Calculated properties

Mn5Fe2S8 (space group I-4m2); r2SCAN+rVV10; net spin moment 0.3 μB/atom
HfTa2V6 (space group Imma); PBE; net spin moment 0.0 μB/atom
Mg2ScRuO6 (space group P-1); r2SCAN; atomic volume 11 Å³ per atom
dipotassium nickel tetrafluoride (K2NiF4) (space group I4/mmm); HSE06; theoretical energy band gap 6.3 eV
NaTaS3 (space group Cmcm); rev-vdW-DF2; net spin moment 0.0 μB/atom
LiAuS2 (space group C2/m); r2SCAN; calculated density 5.74 g/cc; ΔE vs. competing phases 22 meV atom⁻¹; cohesive energy 3.33 eV atom⁻¹
NbW9 (space group P4/mmm); r2SCAN; ΔEf 0.0 eV atom⁻¹
K2NiPdF6 (space group P4/mmm), transition: Néel; r2SCAN linear response; mean-field Néel temperature T_N from linear-response theory 763 K; Curie-Weiss temperature from linear response -708 K; width of the magnon spectrum calculated by linear response 285 meV; linear-response magnon speed 80.0 km/s
BaPt(CN)4 (space group C2/m); r2SCAN+rVV10; calculated density 3.09 g/cc; ΔE vs. competing phases 199 meV atom⁻¹; cohesive energy 6.04 eV atom⁻¹
CsLiZrF6 (space group P6322); r2SCAN; net spin moment 0.0 μB/atom
Mn3CrTe4 (space group P63/mmc); r2SCAN+rVV10; atomic volume 24 Å³ per atom
Bi4MnS7 (space group C2/m); r2SCAN; ΔEf -0.5 eV atom⁻¹
Sr3Pd5Zn4 (space group C2/m); r2SCAN; shear modulus G 30 GPa; modulus of elasticity 80 GPa
orthorhombic silicon diphosphide (space group Pbam); r2SCAN; calculated density 2.26 g/cc; ΔE vs. competing phases -37 meV atom⁻¹; cohesive energy 3.97 eV atom⁻¹
CsLiCoF4 (space group F-43m); r2SCAN; calculated density 2.98 g/cc; ΔE vs. competing phases 118 meV atom⁻¹; cohesive energy 4.13 eV atom⁻¹
TlPt2Se3 (space group P-3m1); PBE; net spin moment 0.0 μB/atom
Zr3Rh (space group Cmcm); r2SCAN; net spin moment 0.0 μB/atom
Mg3(BO3)(OH)3 (space group P63/m); r2SCAN+rVV10; ΔEf -2.3 eV atom⁻¹
Mg3Ru4Sb3 (space group I4/mmm); the RPA on formation and cohesion (on PBEsol's orbitals); random-phase-approximation (RPA) formation energy -0.30 eV atom⁻¹; atomisation energy per atom within the random phase approximation (RPA) 4.12 eV atom⁻¹
V2Fe8C (space group Cmmm); r2SCAN; largest site-resolved magnetic moment 2.83 μ_B; magnetisation μ0M 1.70 T; Fermi-level spin polarization magnitude 7 %; ferromagnetic stabilization energy relative to the lowest competing magnetic order 72.2 meV per magnetic atom
BaSm2Te4 (space group Pnma); HSE06 (remark: 4f levels left out); theoretical energy band gap 1.3 eV
Li2Ni3F12 (space group P312), element: Li; r2SCAN; average binding energy of the Li atoms 6.95 eV atom⁻¹; average open-circuit voltage (OCV) for full lithium removal 6.95 V; volume change upon lithium uptake relative to the lithium-free structure -1.9 %; energy above competing phases after complete Li removal 39 meV atom⁻¹; V_avg for complete Li removal 6.95 V
Cu3Fe5S8 (space group Pmc21); r2SCAN; ΔEf -0.6 eV atom⁻¹
InAlP2 (space group Pmc21); r2SCAN; atomic volume 23 Å³ per atom